Simulation summary

According to HSE06, the (Zn_Si–Zn_Si) defect complex in diamond cubic Si (#227) (charge +1, spin 1/2, about C2h symmetry, nucleus: Si with 4 Si at 2.33 to 2.36 Å, 3.81 Å from the atom with the most spin, mean of 4 alike) (remark: probably depends on the cell's size; sensitive to the k-mesh) has a spin density integrated over the atom's Voronoi cell of 0.011 electrons, a p contribution to the site's PAW-sphere spin magnetisation of 0.005 electrons and an integrated d spin density inside the atomic PAW sphere of 0.001 electrons.